Crystal	Symmetry	Theory	Remark	Sr₂FeNbO₆–Pb₂FeNbO₆ mixing energy (Fm3̄m endmembers as reference) [meV per atom]
FeNbO₆PbSr	F4̄3m, No. 216	PET-OMat-S (machine-learned potential)	not the ground state; doubtful: the cell and its end members may not have kept one structure	-0.014